Computed values

Task: estimate the rev-vdW-DF2 on r²SCAN+rVV10 geometries result for the reaction Si-N + H2S → Si-SH + H-N of one molecule with one Si-N bond in amorphous-phase Si3N4 (at the bond with the most stable TS found) (remark: barely checked against measurements; a learned potential made the glass; probably about 0.2 eV too low, to judge by coupled cluster on molecules; the molecule may have easier ways to react; the molecule is no longer intact at the start).
Answer: activation barrier (from the molecule's lowest state beside the bond) 0.43 eV

Task: estimate the rev-vdW-DF2//r²SCAN+rVV10 result for the reaction O-HfCl3* + H2O → O-HfCl2(OH)* + HCl (co-reactant's ligand exchange; following O-H* + HfCl4 → O-HfCl3* + HCl; the grafted Hf is bonded to one O and one OH of the surface) on amorphous HfO2 with a surface OH concentration of 6.7 per nm² (1.19 nm² surface cell) (remark: r2SCAN+rVV10 missed its lab check on barriers; one patch of a glass that a learned potential made; the barrier may be largely the molecule's release from another site).
Answer: activation barrier (from the adsorbed state) 0.84 eV, transition-state energy (relative to the separated reactants) 0.05 eV, reverse barrier (from an intermediate) 0.21 eV and overall barrier (largest rise from any state to a later one, desorption included) 1.16 eV

Task: estimate the RPBE//r²SCAN+rVV10 result for the reaction CH3* + H* → CH4(g) (recombinative desorption) at the two atoms of the upper terrace's last dimer (Ge-CH3 and Ge-H) on otherwise adsorbate-free Si(001)-(2×1) slab containing rebonded SB steps (4.73 nm² surface cell) (remark: r2SCAN+rVV10 missed its lab check on barriers; a higher saddle may lie on the way; other bonds change too; the steps were kept buckled, though a level form with spins is lower in some methods; the surface rearranged as it relaxed).
Answer: activation barrier 2.01 eV

Task: estimate the rev-vdW-DF2//r²SCAN+rVV10 result for the reaction O-SiH2I* + NH3 → O-SiH2(NH2)* + HI (co-reactant's ligand exchange; following O-H* + SiH2I2 → O-SiH2I* + HI; the grafted Si is bonded to one O of the surface) on α-cristobalite SiO2(101) with 4.9 single silanols per nm² (1.63 nm² cell) (remark: r2SCAN+rVV10 missed its lab check on barriers; a lower path may exist; the saddle covers only part of the step).
Answer: activation barrier (from the adsorbed state) 0.61 eV, transition-state energy (relative to the separated reactants) -0.08 eV, reverse barrier (from an intermediate) 0.53 eV and overall barrier (largest rise from any state to a later one, desorption included) 0.69 eV

Q: What does r²SCAN+rVV10 give for the reaction OctPO3H2 → C8H18O3P* + H* (by C-H scission; OctPO3H2 = octylphosphonic acid) on Cu (111), bare (1.48 nm² supercell) (remark: this method missed its lab check on barriers; crowded by its periodic images)?
A: The activation barrier (from the adsorbed state) is 1.62 eV and the transition-state energy (relative to the separated reactants) is -0.24 eV.

Task: estimate the HSE06-D3(BJ)//r²SCAN+rVV10 with a ωB97M-V cluster correction result for the reaction Si-H* + Sn(NMe2)4 → Si-Sn(NMe2)3* + HNMe2 (ligand exchange on a hydrogen-ended surface) on Si(100)-(2×1) with H-Si-Si-H surface dimers (1.18 nm² surface cell) (remark: not checked against measurements).
Answer: activation barrier (from the adsorbed state) 0.75 eV, transition-state energy (relative to the separated reactants) -0.02 eV, reverse barrier (from the adsorbed products) 1.36 eV and overall barrier (largest rise from any state to a later one, desorption included) 0.75 eV

Q: What does RPBE//r²SCAN+rVV10 give for the reaction O-H* + MoF6 → O-MoF5* + HF (first ligand exchange) on hydroxylated alpha-Al2O3 (0001) surface with 15.3 bridging OH groups per square nanometre (1.37 nm² surface cell) (remark: r2SCAN+rVV10 missed its lab check on barriers)?
A: The activation barrier (from an intermediate) is -0.07 eV, the transition-state energy (relative to the separated reactants) is 0.83 eV, the reverse barrier (from an intermediate) is 0.69 eV and the overall barrier (largest rise from any state to a later one, desorption included) is 0.83 eV.

Task: estimate the HSE06-D3(BJ)//r²SCAN+rVV10 with a ωB97M-V cluster correction result for the reaction H* + H* → H2(g) (recombinative desorption) at two bonded surface atoms (Ge-H and Ge-H) on H-covered Ge(110) (1.36 nm² surface cell) (remark: r2SCAN+rVV10 missed its lab check on barriers).
Answer: activation barrier 2.86 eV and reverse barrier (from the adsorbed products) 1.46 eV

Q: What does rev-vdW-DF2//r²SCAN+rVV10 give for the reaction SiH2(g) + H* → SiH3* (insertion in a surface bond) at a surface C atom on H-terminated 4H-SiC(000-1) (0.98 nm² surface cell) (remark: not checked against measurements)?
A: The activation barrier (from the adsorbed state) is 0.50 eV and the reverse barrier is 2.77 eV.

Q: What does ωB97M-V//r²SCAN+rVV10 give for the reaction Mg(C5H5)2(g) + H* → MgC5H5* + C5H6(g) (exchange with a surface group; the molecule's C atom bonds to the surface group's H atom, and the rest of the molecule stays on the surface) at a surface N adatom on In0.25Ga0.75N(0001)-(2×2):H with N adatoms (1.11 nm² surface cell) (remark: not checked against measurements; one random arrangement of the alloy)?
A: The activation barrier (from the adsorbed state) is 2.15 eV, the transition-state energy (relative to the separated reactants) is 0.40 eV, the reverse barrier (from the adsorbed state) is 1.17 eV and the overall barrier (largest rise from any state to a later one, desorption included) is 2.41 eV.

Task: estimate the HSE06-D3(BJ)//r²SCAN+rVV10 result for the reaction NH2* + H* → NH* + H2(g) (elimination from an adsorbed fragment; the group's H leaves with the other site's H) at two neighbouring top atoms (Al-NH2 and Al-H) on otherwise H-covered AlN(0001) (H on three top atoms in four, 1.00 nm² cell) (remark: not checked against measurements; the surface rearranged as it relaxed).
Answer: activation barrier 1.48 eV and reverse barrier (from the adsorbed products) 0.82 eV

Q: What does ωB97M-V//r²SCAN+rVV10 give for the etch step HBr(g) → Br (on 1 Ti) + H (on 1 O) (HBr splitting its H-Br bond, starting over Ti and O) on hydroxylated anatase TiO2(001), with 4.7 terminal OH per nm² (1.28 nm² surface cell) (remark: not checked against measurements)?
A: The activation barrier (from the adsorbed state) is 0.32 eV, the transition-state energy (relative to the separated reactants) is 0.04 eV, the reverse barrier is 0.54 eV and the overall barrier (largest rise from any state to a later one) is 0.32 eV.